Calculated properties

Compound, Space group, Case, Method, Remark, Result
Ni₃Al, "Pm3̄m, no. 221", Oᵢ migration, PBEsol on rescaled r2SCAN geometries, "not checked against measurements; run without spin, though r2SCAN would give the crystal moments", migration barrier for 3D diffusion without ZPE correction 0.89 eV; 3D diffusion barrier with r2SCAN zero-point correction 0.88 eV
NiSi, Pnma, "P migration by the interstitial mechanism, at rest P takes a site of Ni and pushes that atom out", DFT-r2SCAN, not checked against measurements; reaching this path from the most stable site may cost more, migration barrier for 3D diffusion without ZPE correction 1.87 eV; ZPE-corrected migration barrier for 3D diffusion 1.85 eV
RhAl, Pm-3m, N migration by the interstitial mechanism, r2SCAN+rVV10 on rescaled r2SCAN geometries, not checked against measurements, migration barrier for 3D diffusion without ZPE correction 0.17 eV; 3D diffusion barrier with r2SCAN zero-point correction 0.16 eV
RuSi, "Pm3̄m, no. 221", Hᵢ migration, PBEsol on rescaled r2SCAN geometries, not checked against measurements, migration barrier for 3D diffusion without ZPE correction 0.17 eV; 3D diffusion barrier with r2SCAN zero-point correction 0.10 eV
Cu, "Fm3̄m, no. 225", Cᵢ migration, RPBE on rescaled r2SCAN geometries, the same calculation in r2SCAN missed its lab check on diffusivities, migration barrier for 3D diffusion without ZPE correction 1.05 eV; 3D diffusion barrier with r2SCAN zero-point correction 1.02 eV
TaN, P-6m2, O migration by the interstitial mechanism, PBEsol on rescaled r2SCAN geometries, not checked against measurements; a lower path may have been missed, migration barrier for 3D diffusion without ZPE correction 4.44 eV; 3D diffusion barrier with r2SCAN zero-point correction 4.38 eV
W, "Pm3̄n, no. 223", Oᵢ migration, PBEsol on rescaled r2SCAN geometries, the same calculation in r2SCAN missed its lab check on diffusivities, migration barrier for 3D diffusion without ZPE correction 1.24 eV; 3D diffusion barrier with r2SCAN zero-point correction 1.21 eV
Rh, "Fm3̄m, no. 225", Heᵢ migration, r2SCAN+rVV10 on rescaled r2SCAN geometries, not checked against measurements, migration barrier for 3D diffusion without ZPE correction 0.17 eV; 3D diffusion barrier with r2SCAN zero-point correction 0.13 eV
NbC, "Fm3̄m, no. 225", Hᵢ migration, DFT-r2SCAN, not checked against measurements; the barrier differs much at the rougher settings that chose the path, migration barrier for 3D diffusion without ZPE correction 0.54 eV; ZPE-corrected migration barrier for 3D diffusion 0.41 eV
CuAl₂, "I4/mcm, no. 140", Fᵢ migration, DFT-r2SCAN, not checked against measurements, migration barrier for 3D diffusion without ZPE correction 1.40 eV; ZPE-corrected migration barrier for 3D diffusion 1.38 eV
TiSi₂, "Fddd, no. 70", Fᵢ migration, DFT-r2SCAN, not checked against measurements, migration barrier for 3D diffusion without ZPE correction 0.57 eV; ZPE-corrected migration barrier for 3D diffusion 0.57 eV
NiAl, "Pm3̄m, no. 221", Arᵢ migration, r2SCAN+rVV10 on rescaled r2SCAN geometries, "not checked against measurements; the small cell strains the interstitial, raising its energy; the small cell strains the saddle, raising its energy", migration barrier for 3D diffusion without ZPE correction 0.18 eV; 3D diffusion barrier with r2SCAN zero-point correction 0.16 eV
PtAl₂, "Fm3̄m, no. 225", Nᵢ migration, DFT-r2SCAN, "not checked against measurements; a lower, broken-up form of the interstitial isn't counted", migration barrier for 3D diffusion without ZPE correction 0.53 eV; ZPE-corrected migration barrier for 3D diffusion 0.51 eV
Pt, "Fm3̄m, no. 225", Clᵢ migration, PBEsol on rescaled r2SCAN geometries, "not checked against measurements; run without spin, though r2SCAN would give the crystal moments; the small cell strains the interstitial, raising its energy; the small cell strains the saddle, raising its energy", migration barrier for 3D diffusion without ZPE correction 0.95 eV; 3D diffusion barrier with r2SCAN zero-point correction 0.92 eV
TiN, "Fm3̄m, no. 225", "Iᵢ migration, stable configuration: substitutional I on the N sublattice plus the ejected N atom", RPBE on rescaled r2SCAN geometries, "not checked against measurements; the small cell strains the interstitial, raising its energy; the small cell strains the saddle, raising its energy; a lower path may have been missed", migration barrier for 3D diffusion without ZPE correction 3.58 eV; 3D diffusion barrier with r2SCAN zero-point correction 3.57 eV
Ru, "P6₃/mmc, no. 194", Brᵢ migration, RPBE on rescaled r2SCAN geometries, "not checked against measurements; the small cell strains the interstitial, raising its energy; the small cell strains the saddle, raising its energy", migration barrier for 3D diffusion without ZPE correction 0.91 eV; 3D diffusion barrier with r2SCAN zero-point correction 0.88 eV
Al, "Fm3̄m, no. 225", Oᵢ migration, DFT-r2SCAN, this method missed its lab check on diffusivities, migration barrier for 3D diffusion without ZPE correction 1.27 eV; ZPE-corrected migration barrier for 3D diffusion 1.24 eV
Au, "Fm3̄m, no. 225", Oᵢ migration, RPBE on rescaled r2SCAN geometries, the same calculation in r2SCAN missed its lab check on diffusivities, migration barrier for 3D diffusion without ZPE correction 0.52 eV; 3D diffusion barrier with r2SCAN zero-point correction 0.49 eV
Ti₂AlC, "P6₃/mmc, no. 194", Bᵢ migration, DFT-r2SCAN, not checked against measurements, migration barrier for 3D diffusion without ZPE correction 3.07 eV; ZPE-corrected migration barrier for 3D diffusion 3.09 eV
Ni2Al3, P-3m1, O migration by the interstitial mechanism, PBEsol on rescaled r2SCAN geometries, not checked against measurements; a lower path may have been missed; reaching this path from the most stable site may cost more, migration barrier for 3D diffusion without ZPE correction 3.21 eV; 3D diffusion barrier with r2SCAN zero-point correction 3.22 eV
Mo, "Im3̄m, no. 229", Clᵢ migration, PBEsol on rescaled r2SCAN geometries, not checked against measurements, migration barrier for 3D diffusion without ZPE correction 0.12 eV; 3D diffusion barrier with r2SCAN zero-point correction 0.10 eV
Zr, "P6₃/mmc, no. 194", Hᵢ migration, r2SCAN+rVV10 on rescaled r2SCAN geometries, the same calculation in r2SCAN missed its lab check on activation energies, migration barrier for 3D diffusion without ZPE correction 0.48 eV; 3D diffusion barrier with r2SCAN zero-point correction 0.47 eV
Re, "P6₃/mmc, no. 194", Hᵢ migration, PBEsol on rescaled r2SCAN geometries, the same calculation in r2SCAN missed its lab check on activation energies, migration barrier for 3D diffusion without ZPE correction 0.79 eV; 3D diffusion barrier with r2SCAN zero-point correction 0.86 eV
Hf, P63/mmc, N migration by the interstitial mechanism, PBEsol on rescaled r2SCAN geometries, the same calculation in r2SCAN missed its lab check on diffusivities, migration barrier for 3D diffusion without ZPE correction 2.78 eV; 3D diffusion barrier with r2SCAN zero-point correction 2.77 eV
CoAl, Pm-3m, S migration by the interstitial mechanism, r2SCAN+rVV10 on rescaled r2SCAN geometries, "not checked against measurements; run without spin, though r2SCAN would give the crystal moments; the small cell strains the interstitial, raising its energy; the small cell strains the saddle, raising its energy", migration barrier for 3D diffusion without ZPE correction 0.58 eV; 3D diffusion barrier with r2SCAN zero-point correction 0.56 eV
MoC, "P6̄m2, no. 187", Hᵢ migration, RPBE on rescaled r2SCAN geometries, "not checked against measurements; one hop wasn't confirmed by a DFT saddle, so a barrier may be higher", migration barrier for 3D diffusion without ZPE correction 1.10 eV; 3D diffusion barrier with r2SCAN zero-point correction 1.11 eV
Al₃Sc, "Pm3̄m, no. 221", Hᵢ migration, r2SCAN+rVV10 on rescaled r2SCAN geometries, not checked against measurements, migration barrier for 3D diffusion without ZPE correction 0.16 eV; 3D diffusion barrier with r2SCAN zero-point correction 0.16 eV
V₂N, "P3̄1m, no. 162", Hᵢ migration, r2SCAN+rVV10 on rescaled r2SCAN geometries, not checked against measurements; reaching this path from the most stable site may cost more, migration barrier for 3D diffusion without ZPE correction 1.30 eV; 3D diffusion barrier with r2SCAN zero-point correction 1.36 eV